{"formula": "amorphous H0.32N0.31B0.22Si0.15 (1.967 g/cc)", "xc": "r2SCAN+rVV10", "remark": "a learned potential made the glass", "pressure [GPa]": 2.1}
{"formula": "amorphous Si0.53H0.26N0.11C0.1 (2.254 g/cc)", "xc": "r2SCAN+rVV10", "remark": "a learned potential made the glass; the alloy has partly unmixed", "pressure [GPa]": 1.3}
{"formula": "amorphous Si–C (20 at.% Si and 80 at.% C, 3.013 g/cc)", "xc": "r2SCAN+rVV10", "remark": "a learned potential made the glass", "pressure [GPa]": 6.6}
{"formula": "amorphous Si68N32 at 2.447 g/cm³", "xc": "r2SCAN+rVV10", "remark": "a learned potential made the glass", "pressure [GPa]": -4.1}